O–O bond cleavage (O2* → 2 O*) on Ru(0001) at a Cp precoverage of 1.3 per nm², lateral cell area: 1.59 nm² by r2SCAN+rVV10//rev-vdW-DF2 (remark: not checked against measurements; an adsorbed state may be short-lived; it may split as it lands) → reaction energy at infinite separation of the adsorbed species -3.99 eV